- Be3Mn4Ge3O12S in P-43n, no. 218: r²SCAN+U vibrational free energy (50 K) 79 meV/atom, vibrational free energy (100 K) 78 meV/atom, vibrational free energy (200 K) 69 meV/atom, vibrational free energy (298 K) 55 meV/atom, vibrational free energy (600 K) -24 meV/atom, vibrational free energy (1000 K) -182 meV/atom
- dialuminum triselenide (Al2Se3) in P3m1, no. 156: r²SCAN+rVV10 vibrational free energy (50 K) 38 meV/atom, vibrational free energy (100 K) 34 meV/atom, vibrational free energy (200 K) 17 meV/atom, vibrational free energy (298 K) -9 meV/atom, vibrational free energy (600 K) -133 meV/atom, vibrational free energy (1000 K) -357 meV/atom